Computed values

When a (110)-oriented surface of niobium monophosphide (space group I4_1md, no. 109) (10.6 Å thick) is calculated with revPBE, the electron work function is 3.72 eV.

When a (010) film of TiAl2 (about 12 Å thick) is calculated with PBE, the electron work function is 4.26 eV.

We ran PBE on a (001)-oriented surface of Nb3Mo4 (space group C2/m, no. 12) (14.2 Å thick) and found that its electron work function is 3.63 eV.

When a (0001)-oriented surface of MnCo2 (space group P-3m1, no. 164) (5.9 Å thick) is calculated with r2SCAN (remark: doubtful), the electron work function is 4.75 eV.